Calculated properties

With SevenNet-l3i5 (machine-learned potential), we obtain for the alpha-cristobalite SiO2(001) surface (t_film = 5.3 Å) a surface energy of 1.92 J/m². When SiO2 (amorphous) is measured, the mean surface energy is 0.27 J/m² (surface enthalpy).
Calculations on the Nb3Co8(100) surface (space group No. 12) (t_film = 8.0 Å) with DFT-PBE yield a surface energy of 2.59 J/m².